Computed values

The band of the Si-Cl stretch of Cl bonded to Si (mixed with the motion of the slab's own bonds; one mode per cell) at the reacting site before the step Cl* + H* → HCl(g) (at neighbouring atoms of two dimers in one row (Si-Cl and Ge-H)) on otherwise adsorbate-free Si(001)(2×1) (cell area 2.4 nm²) was studied in r2SCAN+rVV10, where its mean internuclear distance r of the bonds taking part in the stretch equals 2.076 Å and its Cartesian harmonic force constant k coupling the two atoms along their bond equals 13.5 eV/Å². Within rev-vdW-DF2, the band of the Si-O stretch of OH bonded to Si (mixed with the bend of OH bonded to Si; motion of the slab's own bonds; one mode per cell) at the reacting site after the step O-H* + SiH2I2 → O-SiH2I* + HI on amorphous SiO₂ with a surface OH density of 4.1 nm⁻² (cell area 1.5 nm²) (remark: one small patch, and a learned potential made the glass; the product may have lower forms) is found to have a mean internuclear distance r of the bonds taking part in the stretch of 1.643 Å.